Compound; Case; Functional; Remark; Infrared intensity (per cell, summed over both in-plane directions) [km/mol]
amorphous InGaZnO4 with 6.9 OH per nm²; "band of the bend of OH bonded to Ga and In (the higher in wavenumber of 2 such; one mode per cell) at the reacting site after the step O-H* + O-MoO2Cl* → (O)2MoO2* + HCl (earlier: MoO2Cl2 binds at O-H and loses Cl as HCl), 1.2 nm² cell"; PBEsol; "not checked against measurements; one small patch, and a learned potential made the glass; the product may have lower forms; rough, from few k-points"; 170